Within rVV10, Lu2SeO5 (Aem2) (on the lattice of Bi2SeO5) is found to have a conduction-band effective mass of 0.94 mₑ.
AuNCO (Cmcm) was studied in MS0, where its conduction-band effective mass equals 0.75 mₑ.
Within rev-vdW-DF2, SnGeIn2O5 (P3m1) (remark: doubtful: the gap is so narrow that the bands may be inverted) is found to have a conduction-band effective mass of 0.16 mₑ.
Within r2SCAN, Pb2CuWO6 (C2/m) (remark: doubtful) is found to have a conduction-band effective mass of 0.63 mₑ.
CsKNa2Mg4P4 (I4mm) was studied in PBEsol, where its conduction-band effective mass equals 0.19 mₑ.
cubic double perovskite Ba2YNbO6 (+0.5% uniaxial strain along [111]) was studied in PBEsol (remark: doubtful), where its conduction-band effective mass equals 0.65 mₑ.
Within mBJ, ordered AlP0.25As0.25Sb0.5 (Cm) (+1.5% uniaxial strain along [001]) (remark: doubtful) is found to have a conduction-band effective mass of 0.39 mₑ.
Within rVV10, C16H8F6O6S2 (P-1) (at 1.5 GPa) (remark: doubtful) is found to have a conduction-band effective mass of 2.34 mₑ.
CaNb2Se6 (C2/m) was studied in LDA (remark: doubtful: the gap is so narrow that the bands may be inverted), where its conduction-band effective mass equals 0.95 mₑ.
ordered MgSe0.5S0.5 (P-4m2) (-1% uniaxial strain along [100]) was studied in PBEsol, where its conduction-band effective mass equals 0.23 mₑ.
ScSiGeTaO8 (I-4m2) (+0.8% biaxial strain in the (001) plane) was studied in r2SCAN (remark: doubtful), where its conduction-band effective mass equals 2.19 mₑ.
Within HSE06, PbZn3SSe3 (Pmm2) (+1.5% uniaxial strain along [010]) is found to have a conduction-band effective mass of 0.28 mₑ.
Sc5GaN6 (C2/m) (+3% biaxial strain in the (001) plane) was studied in r2SCAN (remark: doubtful), where its conduction-band effective mass equals 0.34 mₑ.
Within mBEEF, Bi2GaS4Cl (C2/m) (at 1.5 GPa) is found to have a conduction-band effective mass of 0.38 mₑ.
GaBN2 (P-6m2) (at 1 GPa) was studied in r2SCAN+D3(BJ), where its conduction-band effective mass equals 0.57 mₑ.
CaIn2SiO6 (Cc) (at 2 GPa) was studied in r2SCAN, where its conduction-band effective mass equals 0.37 mₑ.
BaPbSn2O6 (Pmm2) (-4.5% biaxial strain in the (010) plane) was studied in r2SCAN, where its conduction-band effective mass equals 0.28 mₑ.
MgZrCoIn (F-43m) was studied in LDA, where its conduction-band effective mass equals 1.22 mₑ.
ordered MgS0.25Se0.75 (Amm2) (+1.2% biaxial strain in the (001) plane) was studied in GLLB-SC, where its conduction-band effective mass equals 0.26 mₑ.
ordered Na0.5Li0.5VS2 (P-3m1) (on the lattice of NaLiTa2S4) was studied in TM, where its conduction-band effective mass equals 0.90 mₑ.
When SiO2 (amorphous) is measured, the electron mass is 0.5 m_e (film, tunnelling effective mass, thermally grown thin oxide, Fowler-Nordheim tunnelling). β-cristobalite SiO2 (I-42d) (+2.4% biaxial strain in the (100) plane, other dimensions held) was studied in GLLB-SC, where its conduction-band effective mass equals 0.61 mₑ.
Within PBEsol+D3, ordered K1.5Na0.5AuSb (Pm) is found to have a conduction-band effective mass of 0.27 mₑ.
CaP4 (P21/c) was studied in HSEsol, where its conduction-band effective mass equals 0.72 mₑ.
Within mBEEF, MgBeSi2As4 (I-4) (-2% biaxial strain in the (001) plane) (remark: doubtful) is found to have a conduction-band effective mass of 0.34 mₑ.